DFT results

Within r2SCAN, RbLi2As [No. 160] is found to have an electron band mass of 0.20 m_0.